| compound | space group | case | functional | remark | gallium-69 contact hyperfine constant [MHz] | dipolar hyperfine coupling T(⁶⁹Ga) (A∥ = A_iso + 2T) [MHz] |
|---|---|---|---|---|---|---|
| beta-Ga2O3 | C2/m | Cl on O's site next to Li on Ga's site, charge 0, spin 1/2, on the Ga site with 4 O at a mean 1.84 Å and the O site with 3 Ga at a mean 1.91 Å, about C1 symmetry, nucleus: Ga with 4 O at 1.83 to 1.86 Å, 3.22 Å from the atom with the most spin | r²SCAN on HSE06 geometries | the isotropic part lacks core polarization; in a test radical the isotropic part was over 25% off the all-electron value | -24.8 | 0.73 |
| GaAs | - | Hf_Ga defect, charge 0, spin 1/2, about D2 symmetry, nucleus: Ga with 4 As at 2.44 to 2.46 Å, 4.06 Å from the atom with the most spin, mean of 4 alike | r²SCAN on HSE06 geometries | another electronic state than HSE06's; the isotropic part lacks core polarization; in a test radical the isotropic part was over 25% off the all-electron value | 96.6 | 1.60 |
| wurtzite GaN | - | Tc on Ga's site, charge +1, spin 1/2, about Cs symmetry, nucleus: Ga with 4 N at 1.92 to 2.01 Å, 3.12 Å from the atom with the most spin | DD-PBE0 on HSE06 geometries | the isotropic part lacks core polarization | 86.8 | 6.55 |